{"compound": "WMoSi4 (tungsten molybdenum silicide)", "space_group": "Cmmm", "system": "(100) surface, film 9.0 angstroms in thickness", "method": "DFT (r2SCAN)", "surface energy [J/m²]": 2.36}